DFT results

c-BN, Na(B) center, +1 charge state with 3 unpaired e⁻ / r2SCAN / displacement of Na from the lattice site: 0.04 Å
ZnInGaO4 (space group R3m, no. 160), Na(Ga) center, ordered host, defect in charge state -2 / r2SCAN / displacement of Na from the lattice site: 0.08 Å
alpha-Al2O3, Na(Al) center, net charge -2 e / r2SCAN / displacement of Na from the lattice site: 0.14 Å